Simulation summary

| crystal | space group | system | measured | method | remark | result |
|---|---|---|---|---|---|---|
| Hf₃TaS₂Te₆ | P2/m | - | - | HSE06+D3(BJ) | - | density of states within about 0.4 eV of the Fermi level 0.296 states/eV per atom |
| ordered AlP₀.₅As₀.₅ | P6̄m2 | S(As), site fraction 1/9 | - | PBEsol | doubtful | density of states within about 0.4 eV of the Fermi level 0.145 states/eV per atom |
| ScNiAl | P31m | V(Ni) (q = 0) (6-fold site), 27-atom supercell | - | HSE06 | - | density of states within about 0.4 eV of the Fermi level 0.486 states/eV per atom |
| TaPt | Pmma | V(Pt) (q = 0) (site 1 of 2), 24-atom supercell | - | BLYP | - | density of states within about 0.4 eV of the Fermi level 0.628 states/eV per atom |
| AuCu₂GaTe₄ | I4̄2m | - | - | HSE06 | - | density of states within about 0.4 eV of the Fermi level 0.466 states/eV per atom |
| TiMo₇ | P4/mmm | - | - | BEEF-vdW | - | density of states within about 0.4 eV of the Fermi level 0.584 states/eV per atom |
| Y₂Co₄GaGe₃ | C222 | - | - | GAM | - | density of states within about 0.4 eV of the Fermi level 0.821 states/eV per atom |
| ordered In₂.₅Al₀.₅NAs₂ | P3m1 | V(In) (q = 0) (site 4 of 5), 36-atom supercell | - | r2SCAN+rVV10 | - | density of states within about 0.4 eV of the Fermi level 0.204 states/eV per atom |
| Ba₃Pd₂Zn₄ | C2/m | Mg(Zn) (next to 1 Pd and 2 Zn), site fraction 1/12 | - | r2SCAN+rVV10 | - | density of states within about 0.4 eV of the Fermi level 0.618 states/eV per atom |
| Hf2CrN3 | Immm | - | - | HSE06 | - | density of states within about 0.4 eV of the Fermi level 0.190 states/eV per atom; spin polarisation near the Fermi level -3.25 %; largest spin moment on one atom 2.880 μB |
| Sc₄ZnN₃ | P6₃/mmc | - | - | HSEsol | - | density of states within about 0.4 eV of the Fermi level 0.277 states/eV per atom |
| SrAuCuGe₂ | I4̄m2 | Sn(Ge), site fraction 1/10 | - | HSE06 | - | density of states within about 0.4 eV of the Fermi level 0.273 states/eV per atom |
| Ca₂AlO₄ | I4/mmm | V(O) (q = 0) (next to 2 Al), 35-atom supercell | - | r2SCAN | - | density of states within about 0.4 eV of the Fermi level 0.576 states/eV per atom |
| Mg3Y3Pt2Al | P31m | - | - | PBEsol | - | density of states within about 0.4 eV of the Fermi level 0.685 states/eV per atom |
| CsCl-type RuSi | Pm-3m | - | - | AM05 | - | density of states within about 0.4 eV of the Fermi level 0.150 states/eV per atom |
| NiCo | P2/m | - | NiCo (Fm-3m): ordered moment = 1.8 μB (for Co, neutron diffraction) | r2SCAN | - | density of states within about 0.4 eV of the Fermi level 0.972 states/eV per atom; spin polarisation near the Fermi level -72.52 %; largest spin moment on one atom 1.963 μB |
| BaZn₂Bi₂ | I4/mmm | V(Ba) (q = 0), 25-atom supercell | - | HSE06 | - | density of states within about 0.4 eV of the Fermi level 0.256 states/eV per atom |
| Ti₄V₂C₃N₃ | P3m1 | Cᵢ (q = 0), 48-atom supercell | - | HSE06 | - | density of states within about 0.4 eV of the Fermi level 0.303 states/eV per atom |
| IrIn3 | P42/mnm | Tl substituting for In (2-fold site), 1 in 24 | - | r2SCAN+SOC | - | density of states within about 0.4 eV of the Fermi level 0.303 states/eV per atom |
| Ba₈IrO₂ | P1̄ | Cᵢ (q = 0), 33-atom supercell | - | PBEsol | - | density of states within about 0.4 eV of the Fermi level 0.910 states/eV per atom |
| Sc₃RhGaAl₂SnGe | Pm | - | - | HSE12 | - | density of states within about 0.4 eV of the Fermi level 0.235 states/eV per atom |
| Hf₈C₄N₃ | C2/m | Zr(Hf) (next to 4 C and 1 N), site fraction 1/16 | - | BEEF-vdW | - | density of states within about 0.4 eV of the Fermi level 0.247 states/eV per atom |
| W₂Rh₉Zn | P4/mmm | Ga(Zn), site fraction 1/4 | - | r2SCAN+D3(BJ)-ATM | - | density of states within about 0.4 eV of the Fermi level 0.687 states/eV per atom |
| Sr₂Pd₃AlSi₄ | C222 | - | - | MVS | - | density of states within about 0.4 eV of the Fermi level 0.348 states/eV per atom |
| Y₈As₄P₃S | R3̄m | Sb(P), site fraction 1/6 | - | HISS | - | density of states within about 0.4 eV of the Fermi level 0.141 states/eV per atom |
| Ge₈Si₅C₃ | Cm | - | - | LDA | - | density of states within about 0.4 eV of the Fermi level 0.119 states/eV per atom |
| rock-salt InAs | Fm-3m | Cd substituting for In, 1 in 16 | - | TASK | - | density of states within about 0.4 eV of the Fermi level 0.479 states/eV per atom |
| NbWS₂Te₂ | - | atomically thin sheet | - | r2SCAN+SOC | - | density of states within about 0.4 eV of the Fermi level 0.497 states/eV per atom |
| In₂SbSe | C2/m | - | - | HSE12s+SOC | - | density of states within about 0.4 eV of the Fermi level 0.268 states/eV per atom |
| V2Sn3S10 | C2/m | - | - | r2SCAN+D3(BJ) | - | density of states within about 0.4 eV of the Fermi level 0.271 states/eV per atom; spin polarisation near the Fermi level 68.23 %; largest spin moment on one atom 1.088 μB |
| Hf2ZrSnSe8 | P2/m | P substituting for Se (site 2 of 4), 1 in 16 | - | rVV10 | - | density of states within about 0.4 eV of the Fermi level 0.313 states/eV per atom |
| AgRh5Co6Al4 | Cm | - | - | r2SCAN | doubtful: it relaxed to a cell whose proportions differ from the given one's by over 8% | density of states within about 0.4 eV of the Fermi level 0.553 states/eV per atom; spin polarisation near the Fermi level -49.58 %; largest spin moment on one atom 2.185 μB |